crystal	case	theory	remark	result
amorphous oxide with a metal composition of In:Ga:Zn = 3:2:1	Ga atom (bonded to 4 O; 3.04 Å from the defect) at an O vacancy holding one H (charge +1; as H on metal; the missing O was bonded to 1 In and 2 Ga; nearest metals Ga at 1.7 Å, Ga at 2.1 Å, In at 2.5 Å, Ga at 3.0 Å and Zn at 3.6 Å)	LAK on r2SCAN geometries	such values missed their lab check; a learned potential made the glass	quadrupole coupling C_Q of ⁷¹Ga 9.7 MHz
gaseous V(tBu)Cl3	name: (tert-butyl)trichlorovanadium	ωB97M-V//ωB97X-D3(BJ)	-	V 3d share of the orbital emptied by vertical ionization 76 %; Cl 3p share of the orbital emptied by vertical ionization 20 %; root-mean-square radius of the orbital emptied by vertical ionization 1.3 Å
OH⁻ attack in water that cleaves the Ge–O bond of Ge(OH)3-OSiH3 (a molecular model of SiGe oxide)	microsolvated with 1 extra H2O, 1 mol·L⁻¹ etchant, associative (via adduct)	LC-ωPBE-D3(BJ)/SMD//B3LYP-D4	this method missed its lab check; with so few waters the barrier may be far off	Gibbs energy barrier at 25 °C (largest rise from the reactants or any minimum reached first) 32.5 kJ/mol; log10 of the Eyring rate per bond in s⁻¹ (25 °C, 1 mol/L of etchant) 7.1
3C-SiC	Co incorporated on the C sublattice, charge state +2, 1 unpaired electron, off-center Co, resembling a vacancy-interstitial pair, phonon-carrier scattering neglected, defect concentration 1×10²⁰ cm⁻³	PBEsol (partly with r2SCAN force constants) + T-matrix and Boltzmann transport	the same calculation in r2SCAN missed its lab check on dopants that give free carriers; the defect's scattering is probably a little low; leaves out scattering by the defect's spin or reorientation; may not be converged in the phonon mesh; from a small supercell, whose images affect the defect strongly; the force constants are rough; sensitive to a small gap between the defect's levels	lattice thermal conductivity at 300 K (free paths limited by boundaries to 20 nm) 24.8 W/(m K); lattice thermal conductivity at 300 K (free paths limited by boundaries to 100 nm) 44.9 W/(m K); lattice thermal conductivity at 300 K (free paths limited by boundaries to 1000 nm) 65.9 W/(m K)